DFT results

| Formula | Symmetry | Case | Theory | net magnetic moment μ [μB per atom] |
|---|---|---|---|---|
| Mn<sub>3</sub>Co<sub>2</sub>Ni<sub>7</sub> | P2/m, no. 10 | +1.6% biaxial strain parallel to (001) | WC | 1.14 |